DFT results

Within DFT-r2SCAN, orthorhombic ordered Mg0.25Cd0.25Hg0.5Te (space group Pmm2, orthorhombic) (-1.5% axial strain in the [001] direction) is found to have a longest distance from Hg to its first shell of neighbours of 2.852 Å and a mean transverse strain of 0.600 %.

Within DFT (LDA), monoclinic ordered Cd0.625Hg0.375Te (space group Pm, monoclinic) ((010) biaxial strain, ε = -1.5%) is found to have a longest distance from Hg to its first shell of neighbours of 2.787 Å and a strain normal to the (010) plane of 1.681 %.

Within DFT-PBEsol, Cd7HgS8 (space group Cm) (-2% biaxial strain in the (010) plane) is found to have a longest distance from Hg to its first shell of neighbours of 2.539 Å and a strain normal to the (010) plane of 2.405 %.

Within DFT-PBEsol, monoclinic HgLi4GeO4 (space group C2/m, monoclinic) (at a pressure of 3 GPa) is found to have a longest distance from Hg to its first shell of neighbours of 1.999 Å and a change in volume of -3.886 %.

Within DFT-PBEsol, monoclinic ordered HgSe0.2Te0.8 (space group Cm, monoclinic) ((001) biaxial strain, ε = +0.5%) is found to have a longest distance from Hg to its first shell of neighbours of 2.833 Å and a strain normal to the (001) plane of -0.630 %.

orthorhombic HgYCsSe3 (space group Cmcm, orthorhombic) ((001) biaxial strain, ε = -1%) was studied in DFT-r2SCAN, where its longest distance from Hg to its first shell of neighbours equals 2.736 Å and its strain normal to the (001) plane equals 0.285 %.

Within PBE+D3(BJ), monoclinic HgPBr (space group Cm, monoclinic) ((001) biaxial strain, ε = +1.5%) is found to have a longest distance from Hg to its first shell of neighbours of 2.588 Å and a strain normal to the (001) plane of -0.565 %.

HgZnS2 (space group Cm) (+1.6% biaxial strain in the (001) plane) was studied in DFT-r2SCAN, where its longest distance from Hg to its first shell of neighbours equals 2.589 Å and its strain normal to the (001) plane equals -1.862 %.